YSc2In2N5 [R-3m], (11-20) plane strained biaxially by -1% / PBEsol / calculated lowest direct band-gap energy E_dir 1.759 eV
wurtzite BeTe / WC / calculated lowest direct band-gap energy E_dir 2.686 eV [measured: BeTe (zinc blende, F-43m): smallest direct gap 4.1 eV (300 K, optical reflection)]